{"formula": "Al3AuSc3Si2", "sg": "#189", "xc": "r²SCAN", "unscreened intraband plasma energy [eV]": 3.32, "smallest principal Drude plasma energy ħω_p [eV]": 2.14, "position of the lowest plasmon resonance [eV]": 15.58, "absorptance averaged over the solar spectrum in the opaque limit [%]": 46, "luminous transmittance of a 10 nm thick film [%]": 19, "bandwidth of hyperbolic dispersion [eV]": 0.00}